DFT results

According to optB88-vdW, monoclinic AuInAs$_2$ (P2/m) has a D(E) averaged from about 0.2 eV below to about 0.2 eV above E$_F$ of 0.410 states/eV per atom. According to r2SCAN+D3(BJ)-ATM+SOC, NaLuPoTe (P3m1) (3 + 3 superlattice) has a volume per atom of 31.1 Å³ per atom. According to PET-MAD-S 1.6 (machine-learned potential), hexagonal Ga$_3$Ru$_2$La (P6/mmm) has a lowest optical-branch frequency at the BZ center (negative for an imaginary mode) of 92.79 cm-1. According to LDA, orthorhombic SnAu$_2$Cu$_2$Sc (Imm2) has a D(E) averaged from about 0.4 eV below to about 0.4 eV above E$_F$ of 0.511 states/eV per atom.